Simulation summary

formula & case & method & remark & result \\
\hline
indium zinc oxide (amorphous, 2 In per 1 Zn) & O atom (bonded to 3 In; 3.79 Å from the defect) at interstitial H (charge -1; as a hydroxyl; nearest metals Zn at 2.3 Å, Zn at 2.5 Å, In at 2.7 Å, In at 2.9 Å and In at 2.9 Å) & r2SCAN & such values missed their lab check; a learned potential made the glass; it may ionize in a larger cell; metals trap two of the electrons, and in HSE06 such forms are almost never as stable as charge +1; includes a lasting rearrangement of the glass & ¹⁷O quadrupolar coupling constant C_Q 3.96 MHz; electric-field-gradient (EFG) asymmetry η 0.60 \\
bare NiSi (010) substrate (Pnma axes, b < a, c) & Br atom (bonded to Si of the surface) of adsorbed atomic Br, at a coverage of 0.89/nm² & PBEsol ΔSCF on r2SCAN+rVV10 geometries & its lab check passed, but had no case like this; the thin slab distorts; the surface is metastable, as it has a lower form & Br 3d5/2 binding energy (referenced to the Fermi level, calibrated to one measured line) 68.87 eV \\
host Hf-O bond close to the interface of an amorphous HfO$_{2}$ film on amorphous InGaZn$_{4}$O$_{7}$ & 0.9 Å into the amorphous HfO2 from interface 1, total charge 0, reaction: Hf-O + H2 → Hf-H + H-O & r2SCAN + harmonic transition-state theory & one path at one site in one model; only H's modes are counted; no tunnelling; not checked against measurements & deuterium kinetic isotope effect (k$_{H}$/k$_{D}$) for the backward reaction at 125 °C 2.4; deuterium kinetic isotope effect (k$_{H}$/k$_{D}$) for the backward reaction at 400 °C 1.8 \\
the gas-phase dissociative ionization e⁻ + LaMe → La + CH3⁺ + 2 e⁻ & - & r2SCAN-D4//ωB97X-D3(BJ) & not checked against measurements; an atom's spin-orbit lowering may be too small & E$_{th}$ (thermochemical, 0 K) 12.62 eV \\
oxygen interstitial in melt-quenched amorphous InGaZnO$_{4}$ (3 K/ps) & at a site where it rests at charge 0 as a peroxide ion, with O bonded to Ga at 2.04 Å, Zn at 2.13 Å, In at 2.27 Å, and O bonded to In at 2.16 Å, In at 2.20 Å & DD-PBE0 & a learned potential made the glass; not checked against measurements, and a related check on crystals missed; one site in one model; includes a lasting rearrangement of the glass & transition level (-2/0) below E$_{c}$ 1.14 eV; transition level (-2/0) above E$_{v}$ 2.28 eV \\
amorphous HfO$_{2}$ with 6.7 OH/nm² & reaction O-H* + EtI → O-C2H5* + HI (EtI = iodoethane), lateral cell area: 1.19 nm² & optB88-vdW//r2SCAN+rVV10 & r2SCAN+rVV10 missed its lab check on barriers; one patch of a glass that a learned potential made; the saddle may be that of another motion & activation energy from the adsorbed state 1.08 eV; apparent barrier (transition state vs. separated reactants) 0.18 eV; maximum activation energy from any minimum along the reaction path 1.05 eV \\
F-terminated amorphous Al$_{2}$O$_{3}$ (7.2 F nm⁻²) & reaction MoF6 → MoF5* + F*, lateral cell area 1.11 nm², under 10 Pa of gas & transition-state theory on optB88-vdW//r2SCAN+rVV10 & r2SCAN+rVV10 missed its lab check on sticking probabilities; a lower, reacted state exists; one patch of a glass that a learned potential made; the slab has a lower form & log10 of the rate constant of the reverse reaction in s⁻¹ at 250 °C 11.0 \\
an O vacancy near the interface of amorphous HfO2 on amorphous InGa3Zn2O8 & 4.2 Å into the amorphous HfO2 from interface 2, at a site bonded to 3 Hf, Fermi level at the VBM of amorphous InGa3Zn2O8, against O2 molecules & HISS & one site in one model; not converged with the cell's size; a lower structure may be missing; not checked against measurements & ΔH$_{f}$ (q = +2) -2.39 eV \\
S-doped Σ7 (321)[$\bar{1}$11] symmetric tilt grain boundary of fcc Ir & substitutional (Ir replaced), solute loading 3.62 atoms per nm² & LAK + Landauer transport & the same calculation in r2SCAN missed its lab check on pure metals' clean boundaries; the solute changed the boundary's structure; may not be converged & solute contribution to the specific grain boundary resistance 0.003 fΩ m²; Sharvin-corrected specific resistance 0.819 fΩ m²; average probability of electron reflection 61.8 %; Landauer conductance per unit cross-sectional area 0.7543 ×10¹⁵ S/m² \\
rearranged form of amorphous SiO2 with F & one impact of a neutral 25 eV Ar atom, incident along the normal, aimed at a point 0.1 Å from the middle of the widest gap between the top atoms, on a line that passes 1.84 Å from F 0.5 Å below the top and 1.56 Å from O 1.2 Å below the top, slab at 0 K & RPBE on r2SCAN geometries & not checked against measurements; one trajectory, not a mean; a learned potential made the glass & E(relaxed slab) + E(departed species at rest) − E(initial slab) − E(free projectile) 4.25 eV \\
an isolated pair of neutral B and N atoms & lowest electronic state found, head-on collision, by centre-of-mass energy & scalar-relativistic MP2 & not checked against measurements & minimum approach distance at an energy of 3000 eV 0.0970 angstrom \\
O⁻ formation from gaseous MoO$_{2}$Br$_{2}$ by electron-induced ion-pair dissociation, leaving MoOBr$_{2}$⁺ & - & r2SCAN-D4//ωB97X-D3(BJ) & not checked against measurements & E$_{th}$ (thermochemical, 0 K) 13.61 eV \\